Calculated properties

| crystal | space group | method | maximum dynamically screened moment of a d shell in the paramagnetic state [μB] | largest instantaneous d-shell magnetic moment [μB] | quasiparticle mass renormalisation |
|---|---|---|---|---|---|
| Ni₃Si (trinickel silicide) | Fm3̄m | PBEsol+DMFT | 0.104 | 0.995 | 1.405 |